First-principles data

r2SCAN+rVV10 gives NbSeF2 (Immm) a volume of 19 Å³ per atom.
DFT-r2SCAN predicts that NiZrN2 (P4/mmm) has a volume of 11 Å³ per atom.
r2SCAN+rVV10 gives Sc4MnCo6Si (P-3m1) a volume of 13 Å³ per atom.
DFT-r2SCAN predicts that Sr5Sn2Ge (I4/mmm) has a volume of 39 Å³ per atom.
r2SCAN+rVV10 predicts that TiBi2 (I4/mcm) has a volume of 24 Å³ per atom.
DFT-r2SCAN gives Th3Ni3Bi4 (R3m) a volume of 28 Å³ per atom.
DFT-r2SCAN gives SrV2O4Se2 (P-1) a volume of 18 Å³ per atom.
DFT-r2SCAN predicts that Cr4B (Pmmm) has a volume of 11 Å³ per atom.
DFT-r2SCAN gives Cr3MnB8 (R-3m) a volume of 8 Å³ per atom.
DFT-r2SCAN predicts that AuAl5Si4 (P-4m2) has a volume of 19 Å³ per atom.
DFT-r2SCAN predicts that CaTi5Ag (P1) has a volume of 20 Å³ per atom.
DFT-r2SCAN predicts that Rh4CdZn4 (I4mm) has a volume of 14 Å³ per atom.